* Ni5PdCo (space group #160): PET-OMat-S (machine-learned potential) ΔH_f 0.05 eV per atom
* Au4Pt4Ti (space group #8): r2SCAN ΔH_f -0.32 eV per atom
* Li8S3O (space group #221): AM05 ΔH_f -1.33 eV per atom
* Mg3Hf2TiPd6 (space group Cmmm): HSE06 ΔH_f -0.79 eV per atom
* Pt6AgAu3Cu4 (space group P1): r2SCAN ΔH_f -0.04 eV per atom
* La2Ni3Pd2Au2 (space group Fmm2): MS-PBEl (remark: doubtful: it includes the strain energy of another functional's geometry) ΔH_f -0.52 eV per atom
* Fe4HfGe2 (space group #136): r2SCAN ΔH_f -0.18 eV per atom
* CoMgK2H6 (space group #164): HSE06 (remark: doubtful: it includes the strain energy of another functional's geometry) ΔH_f -0.23 eV per atom
* Mg2Sn2Pb4Te3S5 (space group #1): PET-OMAD-S (machine-learned potential) ΔH_f -0.57 eV per atom
* Al2RhIr3W2 (space group #107): PBEsol ΔH_f -0.62 eV per atom
* Al3PtTa2 (space group #194): r2SCAN ΔH_f -0.71 eV per atom
* Au2BaGeS2Se2 (space group #18): HSE06 ΔH_f -0.82 eV per atom
* Ge3As2Sb (space group #12): PET-OMat-S+D3(BJ) (machine-learned potential) ΔH_f 0.04 eV per atom
* Ni6Ti4ScMg (space group #139): MACE-MPA-0 (machine-learned potential) ΔH_f -0.39 eV per atom
* Cu4FeSe3S (space group #8): MACE-MPA-0 (machine-learned potential) ΔH_f -0.20 eV per atom
* Zn3MgSTe3 (space group #6): PBEsol+D3(BJ) (remark: doubtful: it includes the strain energy of another functional's geometry) ΔH_f -0.51 eV per atom
* Al2Ga3P2As3 (space group #5): HSE06 (remark: doubtful: it includes the strain energy of another functional's geometry) ΔH_f -0.56 eV per atom
* Ga3In2As3Sb2 (space group #44): r2SCAN ΔH_f -0.30 eV per atom
* Ni2Co3Fe (space group #2): r2SCAN ΔH_f -0.04 eV per atom
* UAsS (space group #129): r2SCAN ΔH_f -1.50 eV per atom
* Ir4Fe3Cr (space group #139): r2SCAN (remark: doubtful: it includes the strain energy of another functional's geometry) ΔH_f -0.09 eV per atom
* Sc3AgRh2Ge3 (space group Amm2): SevenNet-l3i5 (machine-learned potential) ΔH_f -0.85 eV per atom
* TiZrN2 (space group #164): r2SCAN ΔH_f -1.89 eV per atom
* Pt2AuCu5 (space group I4/mmm): r2SCAN-L (remark: doubtful: it includes the strain energy of another functional's geometry) ΔH_f -0.10 eV per atom